Computed values

Compound; System; Functional; Remark; Segregation energy at the most stable site, relative to a substitutional site in bulk Ir (negative = favorable segregation) [eV]
Mo solute at the Σ3 (111)[11̄0] STGB in fcc Ir; one solute atom per 0.77 nm²; r2SCAN meta-GGA; this method missed its lab check; -0.08